DFT results

- Co3C (Pnma), dilute Si solute: DFT (r2SCAN) Si solution enthalpy -0.24 eV, solution enthalpy ΔH_sol of Si at the solid solubility limit 0.72 eV, volume change per Si solute atom 8.4 Å³
- CuAlGeTe4 (I-4): r2SCAN+rVV10 bulk elastic modulus 39 GPa